DFT results

Tl4H4TeSe3 (P1) / r2SCAN+D3(BJ) / energy of mixing from TlHSe and TlHTe in the P-1 structure 3.570 meV/atom